Compound, Space group, Case, Method, Remark, Result
BiIn2SbTe6, Cm, -, r2SCAN+D3(BJ), -, density of states within about 0.2 eV of the Fermi level 0.084 states/eV per atom
RbVCl3, P63/mmc, -, MACE-MPA-0 (machine-learned potential), not the ground state; without LO-TO splitting, highest zone-center phonon frequency 256 cm-1
Ti2CoAl8, P4/mmm, -, LDA, -, density of states within about 0.4 eV of the Fermi level 0.462 states/eV per atom
Ti6In2O, P-3m1, -, MACE-MPA-0 (machine-learned potential), doubtful: the cell is unstable against strain in DFT, elastic constant C44 61.08 GPa; Poisson's ratio (Hill average) 0.299; longitudinal speed of sound in a polycrystal 5.779 km/s; transverse speed of sound in a polycrystal 3.092 km/s; elastic Debye temperature 405.0 K
Ag6SbAsO8, P23, -, TPSS, -, volume 15.1 Å³/atom
MgCd3As8, C222, -, PBEsol, -, volume 24.4 Å³/atom
MgZn2Al2O6, R3m, -, SevenNet-l3i5 (machine-learned potential), without LO-TO splitting, highest zone-center phonon frequency 675 cm-1
HgZn5Te6, P3m1, -, r2SCAN+rVV10, doubtful: it includes the strain energy of another functional's geometry, formation energy -0.45 eV/atom
CdMg2S2Se, R3m, -, PET-OMat-S+D3(BJ) (machine-learned potential), without LO-TO splitting, highest zone-center phonon frequency 344 cm-1
Na2LaBiTe4, P2/m, -, PBEsol, -, formation energy -0.93 eV/atom
γ-Ge3N4, -, uniaxial strain ∥ [001]: +2%, PBEsol, -, "energy relative to the unstrained cell 3.433 meV/atom; uniaxial stress, positive in tension 5.526 GPa"
Li2MgZnH6, R3, under 3 GPa, PET-OMat-S (machine-learned potential), -, volume 8.4 Å³/atom